DFT-LDA gives intermetallic MoSn2 [P6222] an energy of formation of 0.10 eV/atom.
PBE0@PBE gives AlBN2 [Cm] a theoretical band gap of 6.28 eV.
MACE-MPA-0 (machine-learned potential) predicts that P substituting for Si (site 2 of 3) in Ge11Si3 [Cm] (1 in 9) has a substitution energy of -0.03 eV.
DFT (PBEsol) gives Ag substituting for Sr in SrMgSe2 [R-3m] (under -1.5% of biaxial strain in the (0001) plane ({111} on the underlying cubic axes), 1 in 7) (remark: doubtful) a net spin moment of the cell of 0.189 μB and a largest spin moment on one atom of 0.029 μB.
DFT-LDA predicts that Bi on the Ge site (next to 2 S and 1 Se) in a sheet of Ge2SSe (1/16 substitution) (remark: doubtful) has a work function of 3.79 eV.
r2SCAN+D3(BJ) predicts that a thin (001)-oriented layer of intermetallic CuAl4 (film thickness ~12 Å, {311}-oriented with respect to the parent cubic axes) has a work function of 4.32 eV.
DFT-LDA gives a (001) film of Pd (about 10 Å thick, with Pt for the outermost Pd) a theoretical band gap of 0.00 eV.
DFT (PBE) predicts that the (100) surface plane of niobium arsenide NbAs2 [C2/m] (4.1 Å thick film) has a work function of 4.95 eV.
DFT (PBE) predicts that Hg2SSe(11-20) surface [P3m1] (4.3 Å thick film) has a surface energy of 0.08 J/m2.
DFT-LDA predicts that substitutional In in gamma-Ni (doped with 3.7% indium) has a lattice constant a of 3.458 Å, a mean distance from the doped site to its 12 nearest neighbours of 2.500 Å and a change in volume per atom of 3.058 %.
PW91 predicts that intermetallic Cu2HgZn [Pmmm] has a density of states within about 0.2 eV of the Fermi level of 0.237 states/eV per atom and a mean Fermi velocity of 12.19 10⁵ m/s.
LAK gives perovskite SnCdO3(001) surface (5.6 Å thick film) (remark: doubtful: it includes the strain energy of another functional's geometry) a surface energy of 1.30 J/m2.